O vacancy with 2 added F atoms near the amorphous HfO₂/amorphous InGa₃Zn₂O₈ interface, d_int = 0.1 Å (in a-HfO₂, from interface #2); HISS (remark: one site in one model; a metastable level in HSE06; includes a wider rearrangement of the stack; the same calculation in HSE06 missed its lab check); (+2/+1) charge transition level above the VBM of amorphous InGa₃Zn₂O₈ 1.73 eV; (+1/0) charge transition level above the VBM of amorphous InGa₃Zn₂O₈ 1.50 eV
Ga vacancy plus added H near the amorphous Al₂O₃/amorphous InGa₃Zn₂O₈ interface, d_int = 2.2 Å (in a-InGa₃Zn₂O₈, from interface #1); HSE06 (remark: one site in one model; the defect moves or rebonds away from this site; includes a wider rearrangement of the stack; this method missed its lab check); (0/-2) charge transition level above the VBM of amorphous InGa₃Zn₂O₈ 1.58 eV